First-principles data

HSE06-D3(BJ)//r²SCAN+rVV10 with a ωB97M-V cluster correction gives the reaction O-WF5* + AlMe3 → O-WMeF4* + AlMe2F (ligand swap with a co-reactant; following O-H* + WF6 → O-WF5* + HF; the grafted W is bonded to one O of the surface) on α-cristobalite SiO₂(101) with 4.9 single Si-OH groups per nm² (1.63 nm² surface cell) (remark: not checked against measurements) an adsorption energy before reaction (negative if bound) of -1.09 eV, a reaction energy (from the separated reactants to the separated products) of -0.47 eV, a reaction energy (from the separated reactants to the adsorbed products, before desorption) of -0.71 eV and a desorption energy of the gaseous product of 0.23 eV.

RPBE//r²SCAN+rVV10 predicts that the etch step (*Si)GeCl3 + Cl(g) → *Si• + GeCl4(g) (Cl• breaking the last Ge-Si back bond, from the Ge side) on (111) surface of silicon with one H atop every top-layer Si atom (1.15 nm² surface cell) (remark: r2SCAN+rVV10 missed its lab check on barriers; semilocal DFT tends to lower or remove radicals' barriers) has an activation barrier (from the adsorbed state) of 0.28 eV.

rev-vdW-DF2 gives an adlayer of MoO3 on Mo(111) (1.2 nm² cell) a work function (3.3 per nm²) of 5.59 eV, a mean Bader charge per adsorbate (3.3 per nm²) of -1.60 e, a work function (4.2 per nm²) of 5.50 eV and a mean Bader charge per adsorbate (4.2 per nm²) of -1.45 e.

r²SCAN+rVV10 predicts that an orthorhombic (Pca2_1) Hf₀.₅Zr₀.₅O₂(001) ferroelectric capacitor with Ti-terminated TiN(111) electrodes at zero bias (8 cation planes thick, ordered alloy, rock-salt TiN strained to fit the film, abrupt single-domain model, polarization counted from cubic fluorite, with Zr in place of all the outermost cations at its top interface, polarized toward the top interface, planes counted from the interface that the polarization points away from) (remark: not checked against measurements) has a mean cation Bader charge in cation plane 7 of 2.63 e and a mean cation Bader charge in cation plane 8 of 1.88 e.